DFT results

Task: estimate the LAK on r2SCAN geometries result for InGaZnO4 (R3m) with Mn on 11.1% of the In sites (1.4×10²¹ cm⁻³) (crystal with Ga and Zn in separate layers, periodic array of neutral dopants, at the undoped r2SCAN lattice, no spin-orbit coupling) (remark: not checked against measurements).
Answer: share of the conduction band edge on Mn 1.1 % and spin splitting of the conduction band edge (minority minus majority) 0.011 eV